Task: estimate the r2SCAN+rVV10 result for K_{Sn} in romarchite (SnO).
Answer: shortest K–O bond length, q = -1 2.57 Å and K displacement from the ideal lattice site, charge state -1 0.28 Å

Task: estimate the HSE06 result for K_{In} in rhombohedral ZnInGaO4 (R3m, rhombohedral).
Answer: shortest K–O bond length, q = 0 2.38 Å, K displacement from the ideal lattice site, charge state 0 0.29 Å, shortest K–O bond length, q = -1 2.47 Å, K displacement from the ideal lattice site, charge state -1 0.20 Å, shortest K–O bond length, q = -2 2.48 Å and K displacement from the ideal lattice site, charge state -2 0.07 Å

Task: estimate the HSE06 result for interstitial K in B-Ta2O5 (C2/c) (remark: this charge state isn't settled).
Answer: shortest K–O bond length, q = -1 2.24 Å

Q: What does HSE06 give for K on Bi's site in Aurivillius-phase SrBi2Ta2O9 (Cmc21) (remark: this charge state isn't settled)?
A: The shortest K–O bond length, q = -2 is 2.65 Å and the K displacement from the ideal lattice site, charge state -2 is 0.57 Å.